Simulation summary

crystal, space group, case, method, remark, result
Ni2Si, Pnma, "Rh on Si's site, rich limits set by the pure elements or spontaneous vacancies, ignoring other compounds", optB86b-vdW on r2SCAN geometries, not checked against measurements, "solution energy (Ni-rich, Rh from bulk Rh) 0.56 eV; solution energy (Si-rich, Rh from bulk Rh) 2.17 eV"
4H-SiC, P63mc, "Al on Si's site next to a vacancy of C, on the hexagonal site of C and the quasi-cubic site of Si, net spin 1 μB at charge 0 and 0 μB at charge -1", r²SCAN, "the spin is unsure; from an extrapolated curve; such barriers missed their lab check, and real ones can be far lower", classical capture barrier from the configuration-coordinate curves (hole capture at charge -1) 1.34 eV
"SiH3SiHSiH3 on Si-precovered (11.8 nm⁻²), Si-terminated TaSi2(10-12)", -, simulation cell of 1.53 nm² in the surface plane, optB88-vdW//rev-vdW-DF2, the same calculation in rev-vdW-DF2 missed its lab check on clean surfaces, formation energy (against SiH4(g) and H2(g)) -1.14 eV
α-Al2O3, R-3c, "Ge on Al's site next to Si on Al's site, charge +1, spin 1/2, about C1 symmetry, nucleus: Al with 6 O at 1.84 to 2.00 Å, 3.43 Å from the atom with the most spin", DD-PBE0 on HSE06 geometries, this charge is never the stable one, quadrupole coupling eQVzz/h of ²⁷Al -3.47 MHz; net spin on the atom (in its Voronoi cell) 0.003 electrons
SiO2(101) surface in the α-cristobalite phase with a silanol number of 4.9 OH/nm² (single silanols), -, "etch step (*NH)Si(CH3)3 + HCl(g) → *NH2 + SiCl(CH3)3(g) (HCl breaking the last Si-N back bond), periodic slab with a lateral area of 1.63 nm²", HSE06-D3(BJ)//r2SCAN+rVV10 with a ωB97M-V cluster correction, r2SCAN+rVV10 missed its lab check on barriers; a higher saddle may lie on the way; the saddle covers only a later part of the step; the saddle covers only part of the step, reverse barrier (from the adsorbed products) 0.93 eV
amorphous In-Zn oxide (In:Zn = 2:1), -, "O atom (bonded to 2 In and 2 Zn; 2.75 Å from the defect) at an O vacancy holding two H (charge +2; as one H on metal and a hydroxyl; the missing O was bonded to 3 In and 1 Zn; nearest metals In at 2.1 Å, In at 2.1 Å, In at 2.6 Å, Zn at 2.9 Å and In at 3.2 Å)", LAK on r2SCAN geometries, such values missed their lab check; a learned potential made the glass, quadrupole coupling C_Q of ¹⁷O -1.97 MHz
I41/amd TiO2 (anatase) as a freestanding (101) slab 6 cation layers thick, -, "2×1 surface cell, unpassivated surfaces, 2 Al_Ti and 1 V_O per 39 Å² supercell, dopants in the first (outermost) cation layer", r2SCAN+rVV10, not checked against measurements, mean change on doping in the bond vectors of cation layer 1 (counted from the face near the dopants) 0.40 Å; mean change on doping in the bond vectors of cation layer 2 (counted from the face near the dopants) 0.08 Å; mean change on doping in the bond vectors of cation layer 3 (counted from the face near the dopants) 0.03 Å; mean change on doping in the bond vectors of cation layer 4 (counted from the face near the dopants) 0.01 Å; mean change on doping in the bond vectors of cation layer 5 (counted from the face near the dopants) 0.01 Å; mean change on doping in the bond vectors of cation layer 6 (counted from the face near the dopants) 0.00 Å
model 4 of a normal C-C bond with 2 extra H atoms near the SiO2/polar 4H-SiC interface, -, "1.1 Å from the SiO2/4H-SiC(0001) Si-face interface (interface 1), on the 4H-SiC side", HSE06, one site in one model; the passivant doesn't stay bonded at the defect; its depth differs with its charge; this method missed its lab check, transition level above valence band of 4H-SiC (+2/0) 0.52 eV